Simulation summary

r2SCAN predicts that orthorhombic RuCoCr₂ (Immm, #71) has a shear elastic modulus of 88.7 GPa, a Young's modulus E of 225 GPa, a Poisson's ratio ν of 0.27, a density ρ of 8.53 g/cm³, a bulk modulus of 163 GPa and a universal elastic anisotropy index of 0.74.